{"formula": "In5Sn7", "sg": "I4mm", "xc": "PBE", "ρ [g/cm^3]": 6.266, "average nearest-neighbor distance ⟨d_NN⟩ [Å]": 3.113, "cell length a [Å]": 8.786, "cell length c [Å]": 9.648, "mean first-shell distance at the In site [Å]": 3.376}
{"formula": "Ga1 In1 N2", "sg": "P-4m2", "xc": "LDA", "remark": "doubtful: it includes the strain energy of another functional's geometry", "heat of formation [eV per atom]": -0.4}
{"formula": "KLaHfTiO6", "sg": "Pmm2", "case": "+2.4% biaxial strain in the (100) plane, other dimensions held", "xc": "PBEsol", "computed bandgap [eV]": 2.4}
{"formula": "Hg1 Pb1 S1 Se1", "sg": "Pmm2", "xc": "PBEsol", "distance from lead to the furthest atom in its first coordination sphere [Å]": 3.056}